Simulation summary

compound; space group; case; method; result; expt.
V₃CrP₃; C2/m, monoclinic; -; PBE; magnetization M 0.00 μB per atom; -
Nb3Sb; Pm-3n; +1% biaxial strain in the (111) plane; PBEsol; "average DOS within approximately ±0.2 eV of the Fermi level 0.595 states/eV per atom; E_strain 3.210 meV/atom; half-trace of the in-plane stress tensor (compression negative) 2.829 GPa"; -
NbP; I41md; -; PBEsol; "unit-cell parameter a 3.319 Å; cell length c 11.28 Å; theoretical density 6.620 g/cm^3; ⟨d_NN⟩ 2.518 Å; shortest P–neighbor distance in the first coordination shell 2.518 Å; maximum first-shell bond length around phosphorus 2.523 Å"; a = 3.34, c = 11.408 Å (β), density = 6.5 g/cm³ (tetragonal, 298 K)
GeSiO4; I41/a; on the lattice of SnSiO4; PBE; "⟨d_NN⟩ 1.758 Å; avg. NN distance at the Ge site (8 neighbors) 2.224 Å"; -